Calculated properties

bare RuAl(110), ordered monolayer of the phosphonic acid C4H11O3P (R-PO(OH)2 → RPO3H* + ½ H2, R = butyl), 3.99 molecules per nm², 1 per cell by rev-vdW-DF2 (remark: this kind of calculation missed its lab check; r2SCAN+rVV10's magnetism here may be an artefact; such changes were mostly too negative) → coating-induced work function change -1.06 eV
adsorbate-free GaN(10-10), ordered monolayer of the phosphonic acid C12H24F3O3P (R-PO(OH)2 → RPO3H* + H*, R = 12,12,12-trifluorododecyl, H* on a surface anion), Γ = 4.06 molecules nm⁻², 2/cell by BEEF-vdW on rev-vdW-DF2 geometries (remark: this kind of calculation missed its lab check; such changes were mostly too negative; protons moved, so the layer isn't quite the equation's product) → coating-induced vacuum level shift without band bending 2.26 eV
adsorbate-free MgO(100), ordered monolayer of the thiol C18H38S (R-SH → RS* + H*, R = octadecyl, H* on a surface anion), Γ = 4.55 molecules nm⁻², 2/cell by BEEF-vdW on rev-vdW-DF2 geometries (remark: this kind of calculation missed its lab check; such changes were mostly too negative; protons moved, so the layer isn't quite the equation's product) → coating-induced vacuum level shift without band bending 0.72 eV
bare Pt(111), ordered monolayer of the phosphonic acid C12H27O3P (R-PO(OH)2 → RPO3* + H2, R = dodecyl), 5 molecules per nm², 1 per cell by optB88-vdW on rev-vdW-DF2 geometries (remark: this kind of calculation missed its lab check; such changes were mostly too negative; noisy by about 0.05 eV) → coating-induced work function change -1.70 eV
bare Au(111), ordered monolayer of the sulfonic acid C8H18O3S (R-SO3H → RSO3* + ½ H2, R = octyl), 4.58 molecules per nm², 1 per cell by r²SCAN+rVV10 on rev-vdW-DF2 geometries (remark: this kind of calculation missed its lab check; such changes were mostly too negative; without the herringbone reconstruction) → coating-induced work function change -1.36 eV
adsorbate-free NiAl(110), ordered monolayer of the carboxylic acid C3H6O2 (R-COOH → RCOO* + ½ H2, R = ethyl), Γ = 4.33 molecules nm⁻², 1/cell by optB88-vdW on rev-vdW-DF2 geometries (remark: this kind of calculation missed its lab check; such changes were mostly too negative; noisy by about 0.05 eV) → coating-induced work function change -1.89 eV
clean Ag(111) single-crystal surface, ordered monolayer of the phosphonic acid C6H7O3P (R-PO(OH)2 → RPO3H* + ½ H2, R = phenyl), Γ = 3.97 molecules nm⁻², 2/cell by optB88-vdW on rev-vdW-DF2 geometries (remark: this kind of calculation missed its lab check; such changes were mostly too negative; noisy by about 0.05 eV) → coating-induced work function change -0.62 eV
clean Al(111) single-crystal surface, ordered monolayer of the phosphonic acid C18H39O3P (R-PO(OH)2 → RPO3* + H2, R = octadecyl), Γ = 3.63 molecules nm⁻², 1/cell by rev-vdW-DF2 (remark: this kind of calculation missed its lab check; such changes were mostly too negative; a thicker slab binds a little more weakly) → coating-induced work function change -1.17 eV
clean Nb(110) single-crystal surface, ordered monolayer of the phosphonic acid C18H39O3P (R-PO(OH)2 → RPO3H* + ½ H2, R = octadecyl), Γ = 5.21 molecules nm⁻², 2/cell by optB88-vdW on rev-vdW-DF2 geometries (remark: this kind of calculation missed its lab check; such changes were mostly too negative; noisy by about 0.05 eV) → coating-induced work function change -2.37 eV
clean Ru(0001) single-crystal surface, ordered monolayer of the phosphonic acid C10H6F17O3P (R-PO(OH)2 → RPO3H* + ½ H2, R = 1H,1H,2H,2H-perfluorodecyl), Γ = 3.17 molecules nm⁻², 2/cell by r²SCAN+rVV10 on rev-vdW-DF2 geometries (remark: this kind of calculation missed its lab check; such changes were mostly too negative) → coating-induced work function change -0.52 eV
clean Rh(111) single-crystal surface, ordered monolayer of the phosphonic acid C11H25O4P (R-PO(OH)2 → RPO3H* + ½ H2, R = 11-hydroxyundecyl), Γ = 4.02 molecules nm⁻², 1/cell by BEEF-vdW on rev-vdW-DF2 geometries (remark: this kind of calculation missed its lab check; such changes were mostly too negative) → coating-induced work function change -1.43 eV
bare (001) facet of the β polymorph of Mo2N, ordered monolayer of the amine C6H7N (R-NH2 → RNH2*, R = phenyl), Γ = 3.69 molecules nm⁻², 2/cell by BEEF-vdW on rev-vdW-DF2 geometries (remark: this kind of calculation missed its lab check; r2SCAN+rVV10's magnetism here may be an artefact; such changes were mostly too negative; a ring has leant over, and binds through its carbons) → coating-induced work function change -1.19 eV
bare Co(0001), ordered monolayer of the carboxylic acid C12H24O3 (R-COOH → RCOO* + ½ H2, R = 11-hydroxyundecyl), 4.76 molecules per nm², 1 per cell by optB88-vdW on rev-vdW-DF2 geometries (remark: this kind of calculation missed its lab check; such changes were mostly too negative; noisy by about 0.05 eV) → coating-induced work function change -2.15 eV
adsorbate-free AlN(10-10), ordered monolayer of the alcohol C18H38O (R-OH → RO* + H*, R = octadecyl, H* on a surface anion), Γ = 3.24 molecules nm⁻², 1/cell by optB88-vdW on rev-vdW-DF2 geometries (remark: this kind of calculation missed its lab check; such changes were mostly too negative) → coating-induced vacuum level shift without band bending -0.06 eV
clean Ta(110) single-crystal surface, ordered monolayer of the alkyne C10H18 (R-C≡CH → RCC* + ½ H2, R = octyl), Γ = 5.21 molecules nm⁻², 2/cell by BEEF-vdW on rev-vdW-DF2 geometries (remark: this kind of calculation missed its lab check; such changes were mostly too negative) → coating-induced work function change -0.79 eV
Si(111), with one OH on each top Si atom, ordered monolayer of the aminosilane C12H29NSi (O-H* + R-SiMe2(NMe2) → O-SiMe2R* + HNMe2, R = octyl), Γ = 2.23 molecules nm⁻², 2/cell by r²SCAN+rVV10 on rev-vdW-DF2 geometries (remark: this kind of calculation missed its lab check; such changes were mostly too negative) → coating-induced vacuum level shift without band bending -0.06 eV
bare tetragonal SrTiO3(001), SrO-ended, ordered monolayer of the phosphonic acid C12H27O3P (R-PO(OH)2 → RPO3H* + H*, R = dodecyl, H* on a surface anion), Γ = 4.95 molecules nm⁻², 3/cell by rev-vdW-DF2 (remark: this kind of calculation missed its lab check; such changes were mostly too negative) → coating-induced vacuum level shift without band bending 1.71 eV
bare wurtzite ZnO(10-10), ordered monolayer of the phosphonic acid C2H7O3P (R-PO(OH)2 → RPO3H* + H*, R = ethyl, H* on a surface anion), Γ = 3.98 molecules nm⁻², 2/cell by rev-vdW-DF2 (remark: this kind of calculation missed its lab check; such changes were mostly too negative; a proton has passed between the heads, so the equation gives their average form) → coating-induced vacuum level shift without band bending -0.25 eV
bare W(110), ordered monolayer of the carboxylic acid C12H22O2 (R-COOH → RCOO* + ½ H2, R = undec-10-enyl), 3.54 molecules per nm², 1 per cell by rev-vdW-DF2 (remark: this kind of calculation missed its lab check; such changes were mostly too negative; a carboxylate has bent over, and binds through its carbon too) → coating-induced work function change -0.90 eV
clean Ni(111) single-crystal surface, ordered monolayer of the amine C12H27N (R-NH2 → RNH2*, R = dodecyl), Γ = 5.5 molecules nm⁻², 2/cell by r²SCAN+rVV10 on rev-vdW-DF2 geometries (remark: this kind of calculation missed its lab check; such changes were mostly too negative) → coating-induced work function change -3.29 eV
clean Ir(111) single-crystal surface, ordered monolayer of the alcohol C10H5F17O (R-OH → RO* + ½ H2, R = 1H,1H,2H,2H-perfluorodecyl), Γ = 2.24 molecules nm⁻², 1/cell by rev-vdW-DF2 (remark: this kind of calculation missed its lab check; such changes were mostly too negative) → coating-induced work function change 0.09 eV